a-InGaZnO₄ (cooling rate 270 K/ps), O atom (bonded to 1 In, 1 Ga and 2 Zn; 3.76 Å from the defect) at an O vacancy (charge +2; the missing O was bonded to 2 In and 1 Zn; nearest metals Zn at 2.0 Å, In at 2.5 Å, In at 2.6 Å, Zn at 2.8 Å and Zn at 3.0 Å); r²SCAN (remark: not checked against measurements; a learned potential made the glass; includes a lasting rearrangement of the glass; without the cell's charged background, about 0.2 eV higher per unit of positive charge; with the core hole its sign may differ); initial-state O 1s core-level binding energy shift relative to the O average in the defect-free film: 0.15 eV; initial-state O 1s core-level binding energy shift relative to the same atom in the defect-free structure: -0.01 eV